DFT results

formula & case & functional & mean Pt-H bond length between added atoms and the substrate [Å] \\
\hline
I4/mmm Pt2Si(112) with one adsorbed H atom per cell & 137 Å² surface cell & r2SCAN & 1.76 \\